DFT results

With rev-vdW-DF2, we obtain for Cu(P(CH3)3) adsorbed on Al/Cu-terminated θ-CuAl2(101) a shortest interfacial Cu–Al bond, adsorbate Cu to surface Al of 2.43 Å, a shortest adsorbate-surface Cu-Cu bond length of 2.60 Å, an adsorbate Cu–P bond length of 2.25 Å and an adsorbate C–P bond length of 1.83 Å.